Relaxed structures from a DFT study of these cases:
- a 2-atom Nb cluster on bare TiC(100)
- a single Nb adatom on bare TiC(100)
- a 3-atom Nb cluster on bare TiC(100)
- a 4-atom Nb cluster on bare TiC(100)
- a 5-atom Nb cluster on bare TiC(100)
- a 6-atom Nb cluster on bare TiC(100)

They can include metastable forms and reference structures, such as a clean host or a free molecule. Learned potentials proposed many of the starting structures, and made any amorphous part.

A slab (C52Nb4Ti52), relaxed in PBEsol with the first 52 atoms held:
108
Lattice="11.0156 0 0 0 11.0156 0 0 0 25" pbc="T T F"
C 0 0 2
Ti 2.118 0.424 2
C 4.237 0.847 2
Ti 6.355 1.271 2
C 8.474 1.695 2
Ti 10.592 2.118 2
C 1.695 2.542 2
Ti 3.813 2.966 2
C 5.932 3.389 2
Ti 8.05 3.813 2
C 10.168 4.237 2
Ti 1.271 4.66 2
C 3.389 5.084 2
Ti 5.508 5.508 2
C 7.626 5.932 2
Ti 9.745 6.355 2
C 0.847 6.779 2
Ti 2.966 7.202 2
C 5.084 7.626 2
Ti 7.202 8.05 2
C 9.321 8.474 2
Ti 0.424 8.897 2
C 2.542 9.321 2
Ti 4.66 9.745 2
C 6.779 10.168 2
Ti 8.897 10.592 2
Ti 0 0 4.16
C 2.118 0.424 4.16
Ti 4.237 0.847 4.16
C 6.355 1.271 4.16
Ti 8.474 1.695 4.16
C 10.592 2.118 4.16
Ti 1.695 2.542 4.16
C 3.813 2.966 4.16
Ti 5.932 3.389 4.16
C 8.05 3.813 4.16
Ti 10.168 4.237 4.16
C 1.271 4.66 4.16
Ti 3.389 5.084 4.16
C 5.508 5.508 4.16
Ti 7.626 5.932 4.16
C 9.745 6.355 4.16
Ti 0.847 6.779 4.16
C 2.966 7.202 4.16
Ti 5.084 7.626 4.16
C 7.202 8.05 4.16
Ti 9.321 8.474 4.16
C 0.424 8.897 4.16
Ti 2.542 9.321 4.16
C 4.66 9.745 4.16
Ti 6.779 10.168 4.16
C 8.897 10.592 4.16
C 0 0.002 6.313
Ti 2.12 0.424 6.275
C 4.238 0.845 6.293
Ti 6.354 1.263 6.27
C 8.473 1.682 6.307
Ti 10.592 2.112 6.286
C 1.7 2.534 6.308
Ti 3.809 2.958 6.267
C 5.928 3.386 6.298
Ti 8.048 3.811 6.282
C 10.168 4.237 6.255
Ti 1.273 4.662 6.282
C 3.393 5.088 6.298
Ti 5.512 5.516 6.267
C 7.621 5.94 6.308
Ti 9.744 6.362 6.286
C 0.848 6.792 6.307
Ti 2.966 7.211 6.27
C 5.083 7.629 6.293
Ti 7.201 8.05 6.275
C 9.321 8.471 6.313
Ti 0.427 8.894 6.275
C 2.543 9.324 6.295
Ti 4.66 9.745 6.268
C 6.778 10.166 6.295
Ti 8.893 10.596 6.275
Ti 4.245 0.83 8.349
Ti 5.882 3.372 8.336
Ti 10.168 4.237 8.264
Ti 3.439 5.101 8.336
Ti 5.076 7.643 8.349
Ti 8.442 1.634 8.396
Ti 1.744 2.5 8.395
C 8.022 3.808 8.441
C 1.298 4.666 8.441
Ti 7.577 5.973 8.395
Ti 0.879 6.84 8.396
Ti 9.311 8.508 8.362
Ti 2.556 9.333 8.352
Ti 6.765 10.156 8.352
Ti 0.01 10.982 8.362
C 2.134 0.414 8.471
C 6.344 1.25 8.473
C 3.827 2.954 8.462
C 5.494 5.519 8.461
C 2.977 7.223 8.473
C 7.187 8.06 8.471
C 0.428 8.917 8.473
C 4.66 9.745 8.464
C 8.893 10.572 8.473
C 10.595 2.115 8.575
C 9.742 6.359 8.575
Nb 8.143 3.799 10.428
Nb 1.178 4.674 10.428
Nb 10.459 2.751 10.562
Nb 9.878 5.723 10.562

A slab (C52Nb4Ti52, net moment 0.8 μB), relaxed in RPBE with the first 52 atoms held:
108
Lattice="11.0156 0 0 0 11.0156 0 0 0 25" pbc="T T F"
C 0 0 2
Ti 2.118 0.424 2
C 4.237 0.847 2
Ti 6.355 1.271 2
C 8.474 1.695 2
Ti 10.592 2.118 2
C 1.695 2.542 2
Ti 3.813 2.966 2
C 5.932 3.389 2
Ti 8.05 3.813 2
C 10.168 4.237 2
Ti 1.271 4.66 2
C 3.389 5.084 2
Ti 5.508 5.508 2
C 7.626 5.932 2
Ti 9.745 6.355 2
C 0.847 6.779 2
Ti 2.966 7.202 2
C 5.084 7.626 2
Ti 7.202 8.05 2
C 9.321 8.474 2
Ti 0.424 8.897 2
C 2.542 9.321 2
Ti 4.66 9.745 2
C 6.779 10.168 2
Ti 8.897 10.592 2
Ti 0 0 4.16
C 2.118 0.424 4.16
Ti 4.237 0.847 4.16
C 6.355 1.271 4.16
Ti 8.474 1.695 4.16
C 10.592 2.118 4.16
Ti 1.695 2.542 4.16
C 3.813 2.966 4.16
Ti 5.932 3.389 4.16
C 8.05 3.813 4.16
Ti 10.168 4.237 4.16
C 1.271 4.66 4.16
Ti 3.389 5.084 4.16
C 5.508 5.508 4.16
Ti 7.626 5.932 4.16
C 9.745 6.355 4.16
Ti 0.847 6.779 4.16
C 2.966 7.202 4.16
Ti 5.084 7.626 4.16
C 7.202 8.05 4.16
Ti 9.321 8.474 4.16
C 0.424 8.897 4.16
Ti 2.542 9.321 4.16
C 4.66 9.745 4.16
Ti 6.779 10.168 4.16
C 8.897 10.592 4.16
Ti 2.12 0.424 6.228
Ti 6.374 1.272 6.316
Ti 10.597 2.11 6.317
Ti 3.814 2.966 6.309
Ti 8.062 3.811 6.325
Ti 1.264 4.672 6.306
Ti 5.509 5.511 6.322
Ti 9.736 6.351 6.314
C 0.841 6.774 6.339
Ti 2.969 7.203 6.314
Ti 7.193 8.051 6.326
C 9.313 8.467 6.342
Ti 0.416 8.888 6.314
Ti 4.656 9.75 6.317
Ti 8.889 10.586 6.317
C 0.012 0.004 6.365
C 4.232 0.847 6.357
C 8.488 1.693 6.368
C 1.701 2.534 6.351
C 5.934 3.395 6.363
C 10.165 4.228 6.365
C 3.395 5.088 6.358
C 7.623 5.932 6.351
C 5.079 7.639 6.37
C 2.541 9.336 6.367
C 6.776 10.166 6.366
Ti 4.402 0.858 8.449
Ti 1.649 2.688 8.438
Ti 5.995 3.424 8.449
Ti 3.393 5.151 8.447
Ti 7.625 5.94 8.447
Ti 0.819 6.771 8.428
Ti 9.305 8.442 8.435
Ti 8.489 1.688 8.478
Ti 10.144 4.256 8.474
Ti 5.088 7.634 8.479
C 0.397 8.863 8.537
Ti 2.499 9.229 8.46
Ti 6.807 10.148 8.475
Ti 10.939 10.933 8.454
C 6.392 1.278 8.574
C 8.048 3.814 8.58
C 1.269 4.68 8.562
C 5.504 5.521 8.602
C 9.735 6.345 8.58
C 2.947 7.204 8.575
C 7.196 8.047 8.58
C 8.902 10.573 8.583
C 3.799 2.94 8.704
C 10.642 2.106 8.808
C 4.634 9.781 8.797
C 1.925 0.152 9.469
Nb 3.532 2.58 10.684
Nb 0.975 1.397 10.788
Nb 3.417 10.809 10.822
Nb 2.504 1.097 12.765

A slab (C52Nb4Ti52), relaxed in PBEsol with the first 52 atoms held:
108
Lattice="11.0156 0 0 0 11.0156 0 0 0 25" pbc="T T F"
C 0 0 2
Ti 2.118 0.424 2
C 4.237 0.847 2
Ti 6.355 1.271 2
C 8.474 1.695 2
Ti 10.592 2.118 2
C 1.695 2.542 2
Ti 3.813 2.966 2
C 5.932 3.389 2
Ti 8.05 3.813 2
C 10.168 4.237 2
Ti 1.271 4.66 2
C 3.389 5.084 2
Ti 5.508 5.508 2
C 7.626 5.932 2
Ti 9.745 6.355 2
C 0.847 6.779 2
Ti 2.966 7.202 2
C 5.084 7.626 2
Ti 7.202 8.05 2
C 9.321 8.474 2
Ti 0.424 8.897 2
C 2.542 9.321 2
Ti 4.66 9.745 2
C 6.779 10.168 2
Ti 8.897 10.592 2
Ti 0 0 4.16
C 2.118 0.424 4.16
Ti 4.237 0.847 4.16
C 6.355 1.271 4.16
Ti 8.474 1.695 4.16
C 10.592 2.118 4.16
Ti 1.695 2.542 4.16
C 3.813 2.966 4.16
Ti 5.932 3.389 4.16
C 8.05 3.813 4.16
Ti 10.168 4.237 4.16
C 1.271 4.66 4.16
Ti 3.389 5.084 4.16
C 5.508 5.508 4.16
Ti 7.626 5.932 4.16
C 9.745 6.355 4.16
Ti 0.847 6.779 4.16
C 2.966 7.202 4.16
Ti 5.084 7.626 4.16
C 7.202 8.05 4.16
Ti 9.321 8.474 4.16
C 0.424 8.897 4.16
Ti 2.542 9.321 4.16
C 4.66 9.745 4.16
Ti 6.779 10.168 4.16
C 8.897 10.592 4.16
Ti 2.124 0.426 6.217
C 0.007 -0.001 6.28
C 4.235 0.85 6.278
Ti 6.383 1.276 6.256
C 8.483 1.695 6.305
Ti 10.596 2.115 6.279
C 1.697 2.533 6.299
Ti 3.81 2.977 6.263
C 5.932 3.395 6.305
Ti 8.061 3.815 6.275
C 10.166 4.231 6.308
Ti 1.262 4.672 6.264
C 3.39 5.086 6.306
Ti 5.508 5.508 6.277
C 7.623 5.931 6.297
Ti 9.738 6.353 6.271
C 0.84 6.773 6.294
Ti 2.967 7.197 6.272
C 5.08 7.633 6.314
Ti 7.194 8.047 6.277
C 9.315 8.466 6.292
Ti 0.419 8.886 6.264
C 2.541 9.33 6.322
Ti 4.658 9.736 6.277
C 6.775 10.163 6.306
Ti 8.88 10.582 6.259
Ti 4.393 0.854 8.289
Ti 0.82 6.761 8.346
Ti 9.299 8.445 8.348
Ti 10.901 10.949 8.297
Ti 8.478 1.695 8.37
Ti 1.638 2.651 8.359
Ti 5.979 3.414 8.354
Ti 10.147 4.252 8.376
Ti 3.386 5.119 8.364
Ti 7.622 5.935 8.353
Ti 5.088 7.622 8.38
Ti 2.499 9.214 8.382
Ti 6.801 10.155 8.37
C 6.4 1.275 8.461
C 8.051 3.811 8.47
C 1.265 4.674 8.468
C 5.509 5.517 8.482
C 9.738 6.345 8.469
C 2.948 7.202 8.468
C 7.202 8.041 8.471
C 0.407 8.891 8.475
C 8.899 10.575 8.466
C 10.628 2.091 8.625
C 3.82 2.96 8.57
C 4.66 9.758 8.652
C 2.268 0.483 9.1
Nb 0.824 0.88 10.53
Nb 3.378 2.286 10.505
Nb 3.574 10.755 10.556
Nb 2.152 0.953 12.416

A slab (C52Nb5Ti52, net moment 1.6 μB), relaxed in r2SCAN+rVV10 with the first 52 atoms held:
109
Lattice="11.0156 0 0 0 11.0156 0 0 0 25" pbc="T T F"
C 0 0 2
Ti 2.118 0.424 2
C 4.237 0.847 2
Ti 6.355 1.271 2
C 8.474 1.695 2
Ti 10.592 2.118 2
C 1.695 2.542 2
Ti 3.813 2.966 2
C 5.932 3.389 2
Ti 8.05 3.813 2
C 10.168 4.237 2
Ti 1.271 4.66 2
C 3.389 5.084 2
Ti 5.508 5.508 2
C 7.626 5.932 2
Ti 9.745 6.355 2
C 0.847 6.779 2
Ti 2.966 7.202 2
C 5.084 7.626 2
Ti 7.202 8.05 2
C 9.321 8.474 2
Ti 0.424 8.897 2
C 2.542 9.321 2
Ti 4.66 9.745 2
C 6.779 10.168 2
Ti 8.897 10.592 2
Ti 0 0 4.16
C 2.118 0.424 4.16
Ti 4.237 0.847 4.16
C 6.355 1.271 4.16
Ti 8.474 1.695 4.16
C 10.592 2.118 4.16
Ti 1.695 2.542 4.16
C 3.813 2.966 4.16
Ti 5.932 3.389 4.16
C 8.05 3.813 4.16
Ti 10.168 4.237 4.16
C 1.271 4.66 4.16
Ti 3.389 5.084 4.16
C 5.508 5.508 4.16
Ti 7.626 5.932 4.16
C 9.745 6.355 4.16
Ti 0.847 6.779 4.16
C 2.966 7.202 4.16
Ti 5.084 7.626 4.16
C 7.202 8.05 4.16
Ti 9.321 8.474 4.16
C 0.424 8.897 4.16
Ti 2.542 9.321 4.16
C 4.66 9.745 4.16
Ti 6.779 10.168 4.16
C 8.897 10.592 4.16
Ti 2.129 0.433 6.306
Ti 6.359 1.253 6.28
C 8.485 1.683 6.316
Ti 10.591 2.11 6.286
Ti 3.817 2.971 6.264
C 5.923 3.391 6.33
Ti 8.061 3.805 6.28
C 10.162 4.222 6.33
Ti 1.248 4.651 6.284
C 3.397 5.078 6.273
Ti 5.495 5.501 6.258
Ti 9.739 6.361 6.302
C 0.834 6.782 6.285
Ti 2.965 7.226 6.292
C 5.091 7.627 6.345
Ti 7.202 8.047 6.297
C 9.318 8.478 6.333
Ti 0.418 8.904 6.298
C 2.544 9.336 6.339
Ti 4.667 9.756 6.286
C 6.779 10.168 6.323
Ti 8.903 10.583 6.288
C 0.004 11.011 6.338
C 4.24 0.861 6.352
C 1.706 2.545 6.362
C 7.607 5.923 6.351
Ti 3.266 5.138 8.297
Ti 0.818 6.804 8.314
Ti -0.001 0.009 8.406
Ti 4.265 0.831 8.443
Ti 8.495 1.655 8.381
Ti 1.666 2.498 8.438
Ti 6.048 3.288 8.367
Ti 10.133 4.17 8.421
Ti 7.609 5.912 8.413
Ti 5.121 7.692 8.413
Ti 9.285 8.517 8.431
Ti 2.561 9.379 8.413
Ti 6.791 10.176 8.392
C 2.132 0.441 8.509
C 6.383 1.256 8.496
C 10.614 2.096 8.518
C 8.058 3.768 8.49
C 9.691 6.338 8.499
C 2.993 7.224 8.489
C 7.192 8.056 8.514
C 4.672 9.767 8.53
C 8.896 10.589 8.51
C 1.233 4.661 8.562
C 0.438 8.908 8.64
C 3.866 3.045 8.915
C 5.502 5.449 8.863
Nb 4.515 4.463 10.334
Nb 9.852 6.409 10.524
Nb 2.944 6.955 10.54
Nb 1.284 5.128 10.614
Nb 0.548 8.063 10.685

A slab (C52Nb5Ti52, net moment 0.6 μB), relaxed in r2SCAN+rVV10 with the first 52 atoms held:
109
Lattice="11.0156 0 0 0 11.0156 0 0 0 25" pbc="T T F"
C 0 0 2
Ti 2.118 0.424 2
C 4.237 0.847 2
Ti 6.355 1.271 2
C 8.474 1.695 2
Ti 10.592 2.118 2
C 1.695 2.542 2
Ti 3.813 2.966 2
C 5.932 3.389 2
Ti 8.05 3.813 2
C 10.168 4.237 2
Ti 1.271 4.66 2
C 3.389 5.084 2
Ti 5.508 5.508 2
C 7.626 5.932 2
Ti 9.745 6.355 2
C 0.847 6.779 2
Ti 2.966 7.202 2
C 5.084 7.626 2
Ti 7.202 8.05 2
C 9.321 8.474 2
Ti 0.424 8.897 2
C 2.542 9.321 2
Ti 4.66 9.745 2
C 6.779 10.168 2
Ti 8.897 10.592 2
Ti 0 0 4.16
C 2.118 0.424 4.16
Ti 4.237 0.847 4.16
C 6.355 1.271 4.16
Ti 8.474 1.695 4.16
C 10.592 2.118 4.16
Ti 1.695 2.542 4.16
C 3.813 2.966 4.16
Ti 5.932 3.389 4.16
C 8.05 3.813 4.16
Ti 10.168 4.237 4.16
C 1.271 4.66 4.16
Ti 3.389 5.084 4.16
C 5.508 5.508 4.16
Ti 7.626 5.932 4.16
C 9.745 6.355 4.16
Ti 0.847 6.779 4.16
C 2.966 7.202 4.16
Ti 5.084 7.626 4.16
C 7.202 8.05 4.16
Ti 9.321 8.474 4.16
C 0.424 8.897 4.16
Ti 2.542 9.321 4.16
C 4.66 9.745 4.16
Ti 6.779 10.168 4.16
C 8.897 10.592 4.16
Ti 2.117 0.417 6.285
C 4.231 0.837 6.329
Ti 6.354 1.276 6.303
C 8.484 1.689 6.329
Ti 10.587 2.111 6.278
C 1.692 2.539 6.325
Ti 3.818 2.967 6.303
C 5.932 3.389 6.332
Ti 8.045 3.812 6.303
C 10.171 4.24 6.325
Ti 1.276 4.668 6.278
C 3.379 5.09 6.329
Ti 5.509 5.503 6.303
C 7.632 5.942 6.329
Ti 9.746 6.362 6.285
C 0.846 6.78 6.326
Ti 2.959 7.204 6.285
C 5.081 7.629 6.325
Ti 7.21 8.045 6.278
C 9.322 8.475 6.326
Ti 0.424 8.897 6.29
C 2.54 9.32 6.326
Ti 4.653 9.75 6.278
C 6.782 10.165 6.325
Ti 8.904 10.591 6.285
C 0.001 11.014 6.326
Ti 4.183 0.771 8.417
Ti 8.55 1.641 8.417
Ti 1.637 2.523 8.369
Ti 5.931 3.389 8.427
Ti 10.226 4.255 8.369
Ti 3.313 5.138 8.417
Ti 7.68 6.008 8.417
Ti 0.835 6.8 8.4
Ti 5.066 7.684 8.369
Ti 9.342 8.486 8.4
Ti 2.521 9.308 8.4
Ti 6.797 10.11 8.369
Ti 0.013 10.995 8.4
C 2.107 0.413 8.532
C 6.357 1.264 8.529
C 10.602 2.116 8.525
C 3.806 2.964 8.529
C 8.057 3.815 8.529
C 1.261 4.663 8.525
C 5.506 5.515 8.529
C 9.756 6.365 8.532
C 2.956 7.214 8.532
C 7.205 8.059 8.525
C 0.424 8.897 8.512
C 4.658 9.735 8.525
C 8.907 10.581 8.532
Nb 6.372 1.198 10.492
Nb 3.74 2.949 10.492
Nb 8.123 3.83 10.492
Nb 5.491 5.581 10.492
Nb 5.931 3.389 11.562

A slab (C52Nb5Ti52, net moment 0.2 μB), relaxed in RPBE with the first 52 atoms held:
109
Lattice="11.0156 0 0 0 11.0156 0 0 0 25" pbc="T T F"
C 0 0 2
Ti 2.118 0.424 2
C 4.237 0.847 2
Ti 6.355 1.271 2
C 8.474 1.695 2
Ti 10.592 2.118 2
C 1.695 2.542 2
Ti 3.813 2.966 2
C 5.932 3.389 2
Ti 8.05 3.813 2
C 10.168 4.237 2
Ti 1.271 4.66 2
C 3.389 5.084 2
Ti 5.508 5.508 2
C 7.626 5.932 2
Ti 9.745 6.355 2
C 0.847 6.779 2
Ti 2.966 7.202 2
C 5.084 7.626 2
Ti 7.202 8.05 2
C 9.321 8.474 2
Ti 0.424 8.897 2
C 2.542 9.321 2
Ti 4.66 9.745 2
C 6.779 10.168 2
Ti 8.897 10.592 2
Ti 0 0 4.16
C 2.118 0.424 4.16
Ti 4.237 0.847 4.16
C 6.355 1.271 4.16
Ti 8.474 1.695 4.16
C 10.592 2.118 4.16
Ti 1.695 2.542 4.16
C 3.813 2.966 4.16
Ti 5.932 3.389 4.16
C 8.05 3.813 4.16
Ti 10.168 4.237 4.16
C 1.271 4.66 4.16
Ti 3.389 5.084 4.16
C 5.508 5.508 4.16
Ti 7.626 5.932 4.16
C 9.745 6.355 4.16
Ti 0.847 6.779 4.16
C 2.966 7.202 4.16
Ti 5.084 7.626 4.16
C 7.202 8.05 4.16
Ti 9.321 8.474 4.16
C 0.424 8.897 4.16
Ti 2.542 9.321 4.16
C 4.66 9.745 4.16
Ti 6.779 10.168 4.16
C 8.897 10.592 4.16
Ti 2.128 0.433 6.335
Ti 6.357 1.256 6.308
C 8.484 1.685 6.342
Ti 10.591 2.112 6.314
Ti 3.817 2.971 6.278
Ti 8.057 3.806 6.309
Ti 1.252 4.651 6.312
C 3.397 5.078 6.302
Ti 5.495 5.501 6.267
Ti 9.74 6.36 6.334
C 0.836 6.782 6.317
Ti 2.966 7.224 6.321
Ti 7.201 8.047 6.324
Ti 0.419 8.902 6.321
Ti 4.667 9.755 6.312
C 6.779 10.168 6.35
Ti 8.903 10.583 6.317
C 4.24 0.861 6.378
C 1.707 2.546 6.392
C 5.923 3.393 6.363
C 10.163 4.222 6.361
C 7.607 5.924 6.381
C 5.092 7.626 6.373
C 9.319 8.477 6.363
C 2.544 9.335 6.37
C 0.004 11.01 6.368
Ti 8.493 1.657 8.43
Ti 6.036 3.295 8.429
Ti 3.287 5.129 8.354
Ti 0.825 6.797 8.373
Ti 6.793 10.18 8.441
Ti 11.013 0.011 8.459
Ti 4.264 0.833 8.498
Ti 1.667 2.494 8.497
Ti 10.131 4.172 8.476
Ti 7.603 5.913 8.47
Ti 5.127 7.697 8.469
Ti 9.286 8.511 8.491
Ti 2.565 9.38 8.468
C 2.132 0.441 8.575
C 6.38 1.262 8.565
C 10.612 2.095 8.59
C 8.052 3.77 8.556
C 1.239 4.665 8.641
C 9.692 6.339 8.567
C 2.996 7.219 8.552
C 7.193 8.059 8.582
C 4.673 9.768 8.606
C 8.895 10.591 8.579
C 0.44 8.903 8.739
C 3.866 3.032 9.041
C 5.504 5.446 9.031
Nb 4.455 4.453 10.47
Nb 9.831 6.411 10.608
Nb 2.968 6.982 10.609
Nb 1.294 5.127 10.696
Nb 0.515 8.114 10.78

A slab (C52Nb5Ti52), relaxed in PBEsol with the first 52 atoms held:
109
Lattice="11.0156 0 0 0 11.0156 0 0 0 25" pbc="T T F"
C 0 0 2
Ti 2.118 0.424 2
C 4.237 0.847 2
Ti 6.355 1.271 2
C 8.474 1.695 2
Ti 10.592 2.118 2
C 1.695 2.542 2
Ti 3.813 2.966 2
C 5.932 3.389 2
Ti 8.05 3.813 2
C 10.168 4.237 2
Ti 1.271 4.66 2
C 3.389 5.084 2
Ti 5.508 5.508 2
C 7.626 5.932 2
Ti 9.745 6.355 2
C 0.847 6.779 2
Ti 2.966 7.202 2
C 5.084 7.626 2
Ti 7.202 8.05 2
C 9.321 8.474 2
Ti 0.424 8.897 2
C 2.542 9.321 2
Ti 4.66 9.745 2
C 6.779 10.168 2
Ti 8.897 10.592 2
Ti 0 0 4.16
C 2.118 0.424 4.16
Ti 4.237 0.847 4.16
C 6.355 1.271 4.16
Ti 8.474 1.695 4.16
C 10.592 2.118 4.16
Ti 1.695 2.542 4.16
C 3.813 2.966 4.16
Ti 5.932 3.389 4.16
C 8.05 3.813 4.16
Ti 10.168 4.237 4.16
C 1.271 4.66 4.16
Ti 3.389 5.084 4.16
C 5.508 5.508 4.16
Ti 7.626 5.932 4.16
C 9.745 6.355 4.16
Ti 0.847 6.779 4.16
C 2.966 7.202 4.16
Ti 5.084 7.626 4.16
C 7.202 8.05 4.16
Ti 9.321 8.474 4.16
C 0.424 8.897 4.16
Ti 2.542 9.321 4.16
C 4.66 9.745 4.16
Ti 6.779 10.168 4.16
C 8.897 10.592 4.16
C 3.393 5.08 6.234
Ti 2.128 0.433 6.286
C 4.241 0.859 6.323
Ti 6.36 1.253 6.262
C 8.483 1.684 6.291
Ti 10.59 2.111 6.268
C 1.703 2.544 6.334
Ti 3.817 2.972 6.261
C 5.926 3.389 6.303
Ti 8.058 3.804 6.262
C 10.161 4.221 6.306
Ti 1.247 4.65 6.262
Ti 5.494 5.501 6.252
C 7.611 5.923 6.326
Ti 9.739 6.36 6.279
C 0.835 6.782 6.254
Ti 2.965 7.229 6.267
C 5.093 7.628 6.318
Ti 7.202 8.047 6.278
C 9.318 8.478 6.31
Ti 0.419 8.903 6.282
C 2.544 9.338 6.315
Ti 4.668 9.756 6.268
C 6.78 10.166 6.298
Ti 8.903 10.582 6.272
C 0.004 11.011 6.314
Ti 3.272 5.131 8.24
Ti 8.492 1.657 8.341
Ti 6.037 3.291 8.328
Ti 0.827 6.797 8.27
Ti 11.014 0.013 8.367
Ti 4.265 0.836 8.395
Ti 1.668 2.5 8.396
Ti 10.132 4.171 8.381
Ti 7.607 5.91 8.375
C 9.7 6.339 8.446
C 2.991 7.223 8.436
Ti 5.122 7.691 8.374
Ti 9.287 8.51 8.395
Ti 2.568 9.382 8.376
Ti 6.792 10.176 8.35
C 2.132 0.442 8.473
C 6.383 1.255 8.461
C 10.611 2.095 8.479
C 8.057 3.769 8.457
C 1.23 4.666 8.516
C 7.194 8.056 8.48
C 4.673 9.769 8.489
C 8.896 10.589 8.473
C 0.441 8.902 8.609
C 3.864 3.049 8.828
C 5.49 5.449 8.797
Nb 4.484 4.483 10.273
Nb 9.852 6.408 10.449
Nb 1.301 5.125 10.537
Nb 2.97 6.954 10.455
Nb 0.535 8.086 10.605

A slab (C52Nb5Ti52), relaxed in RPBE with the first 52 atoms held:
109
Lattice="11.0156 0 0 0 11.0156 0 0 0 25" pbc="T T F"
C 0 0 2
Ti 2.118 0.424 2
C 4.237 0.847 2
Ti 6.355 1.271 2
C 8.474 1.695 2
Ti 10.592 2.118 2
C 1.695 2.542 2
Ti 3.813 2.966 2
C 5.932 3.389 2
Ti 8.05 3.813 2
C 10.168 4.237 2
Ti 1.271 4.66 2
C 3.389 5.084 2
Ti 5.508 5.508 2
C 7.626 5.932 2
Ti 9.745 6.355 2
C 0.847 6.779 2
Ti 2.966 7.202 2
C 5.084 7.626 2
Ti 7.202 8.05 2
C 9.321 8.474 2
Ti 0.424 8.897 2
C 2.542 9.321 2
Ti 4.66 9.745 2
C 6.779 10.168 2
Ti 8.897 10.592 2
Ti 0 0 4.16
C 2.118 0.424 4.16
Ti 4.237 0.847 4.16
C 6.355 1.271 4.16
Ti 8.474 1.695 4.16
C 10.592 2.118 4.16
Ti 1.695 2.542 4.16
C 3.813 2.966 4.16
Ti 5.932 3.389 4.16
C 8.05 3.813 4.16
Ti 10.168 4.237 4.16
C 1.271 4.66 4.16
Ti 3.389 5.084 4.16
C 5.508 5.508 4.16
Ti 7.626 5.932 4.16
C 9.745 6.355 4.16
Ti 0.847 6.779 4.16
C 2.966 7.202 4.16
Ti 5.084 7.626 4.16
C 7.202 8.05 4.16
Ti 9.321 8.474 4.16
C 0.424 8.897 4.16
Ti 2.542 9.321 4.16
C 4.66 9.745 4.16
Ti 6.779 10.168 4.16
C 8.897 10.592 4.16
Ti 2.117 0.418 6.311
Ti 6.354 1.276 6.334
Ti 10.587 2.111 6.305
Ti 3.818 2.967 6.334
Ti 8.045 3.812 6.334
Ti 1.276 4.668 6.306
Ti 5.509 5.503 6.334
Ti 9.746 6.361 6.311
Ti 2.96 7.204 6.311
Ti 7.21 8.045 6.305
Ti 0.424 8.897 6.316
Ti 4.653 9.749 6.305
Ti 8.903 10.591 6.311
C 4.232 0.838 6.359
C 8.483 1.689 6.359
C 1.692 2.539 6.352
C 5.932 3.389 6.363
C 10.171 4.24 6.352
C 3.38 5.089 6.359
C 7.631 5.941 6.359
C 0.846 6.78 6.352
C 5.081 7.629 6.352
C 9.322 8.475 6.352
C 2.541 9.32 6.352
C 6.782 10.166 6.352
C 0.001 11.014 6.352
Ti 1.638 2.524 8.421
Ti 10.225 4.255 8.421
Ti 5.066 7.683 8.421
Ti 6.797 10.112 8.421
Ti 4.184 0.773 8.476
Ti 8.548 1.641 8.476
Ti 5.931 3.389 8.488
Ti 3.315 5.137 8.476
Ti 7.679 6.006 8.476
Ti 0.836 6.799 8.451
Ti 9.341 8.485 8.451
Ti 2.521 9.309 8.451
Ti 0.012 10.995 8.451
C 2.105 0.411 8.6
C 6.356 1.264 8.601
C 10.604 2.114 8.592
C 3.806 2.965 8.601
C 8.057 3.814 8.601
C 1.26 4.665 8.592
C 5.507 5.515 8.601
C 9.758 6.367 8.6
C 2.954 7.216 8.6
C 7.207 8.062 8.592
C 0.424 8.897 8.578
C 4.656 9.733 8.592
C 8.909 10.579 8.6
Nb 6.374 1.192 10.583
Nb 3.734 2.947 10.583
Nb 8.129 3.832 10.583
Nb 5.489 5.587 10.583
Nb 5.931 3.389 11.69
